crystal, symmetry, case, functional, result
CaRh2GeP, I4mm, -, r2SCAN, a 4.056 Å; lattice parameter c 10.20 Å; crystallographic density D_x 6.915 g/cm³; nearest-neighbor distance averaged over all atoms 2.529 Å; mean bond length at the Rh site for 4-fold coordination 2.408 Å
Ir4Zn5, -, "(110)-oriented film, about 11 Å thick ({100} on the underlying cubic axes), with Cd for the outermost Zn", HSE06, electronic DOS in a window of about ±0.2 eV centered on the Fermi energy 0.579 states/eV per atom